Computed values

HfMn2Ni9 (P4/mmm, #123) (under uniaxial strain of +0.75% in the [100] direction) was studied in GGA-PBEsol, where its net magnetic moment equals 0.74 μB/atom.

Within GGA-PBEsol, TiMn4In (F-43m, #216) is found to have a net magnetic moment of 0.28 μB/atom.

FeCo2Ni5 (Cmmm) was studied in HSE, where its net magnetic moment equals 1.33 μB/atom.

Within r²SCAN, RuNi2AgCu4 (R-3m, #166) is found to have a net magnetic moment of 0.29 μB/atom.

Cs2IrBr5 (P4/mmm) was studied in WC, where its net magnetic moment equals 0.00 μB/atom.

alpha-BiFeO3 was studied in mTASK, where its net magnetic moment equals 0.00 μB/atom. In the lab, BiFeO3 (perovskite) shows a saturation moment per atom of 0.01 μB (in a saturating field, 5 K, weak ferromagnetism of canted antiferromagnet, epitaxial film, SQUID magnetometry).

Within r²SCAN, MnCo2Ni9 (I4/mmm) (I4/mmm order with 67% unlike pairs) is found to have a net magnetic moment of 1.17 μB/atom.

MoIn2SbO8 (Cmmm, #65) was studied in TASK, where its net magnetic moment equals 0.08 μB/atom.